First-principles data

Task: estimate the rev-vdW-DF2 result for CH<sub>3</sub>CH* dissociation to CH<sub>3</sub>C* + H* on the RuAl(110) surface exposing both Al and Ru (remark: the saddle is mainly another motion than the bond's breaking).
Answer: d(C–H) at the transition state for the bond being cleaved 1.13 Å, magnitude of the imaginary vibrational wavenumber at the saddle point, slab kept rigid 179 cm^-1, total net Bader charge of the adsorbed species in the TS geometry -0.49 e and ΔE<sub>ZPE</sub>‡ for the forward reaction -0.03 eV